DFT results

| compound | case | method | remark | result |
|---|---|---|---|---|
| β-Si3N4 | defect pair of phosphorus incorporated on the silicon sublattice and titanium incorporated on the silicon sublattice, charge 0, spin 1/2, about C1 symmetry, nucleus: N with 3 Si at 1.74 to 1.76 Å, 3.16 Å from the atom with the most spin | HSE06 hybrid DFT | - | isotropic hyperfine parameter A_iso of ¹⁴N 5.25 MHz; nitrogen-14 anisotropic hyperfine parameter (A∥ − a)/2 0.57 MHz; ¹⁴N NQCC -2.36 MHz; η_Q 0.21; Voronoi atomic spin population ρ 0.015 electrons; atomic s spin population ρ_s (PAW sphere) 0.002 electrons |
| Sc-doped tetragonal (P42/nmc) Hf0.5Zr0.5O2 with Sc on 12.5% of cation sites and compensating vacancies on 3.12% of O sites | epitaxially strained to the (111) plane of the polar phase at -2% biaxial strain, in its own lowest-energy orientation, single Hf14Zr14Sc4O62 SQS | HSE06 on r2SCAN+rVV10 geometries | not checked against measurements; the polar phase is strongly distorted | highest occupied electronic level measured from that of the polar Pca2_1 film, with energies lined up at the anions -0.10 eV; CBM relative to the polar Pca21 film's CBM, anion-aligned 0.33 eV |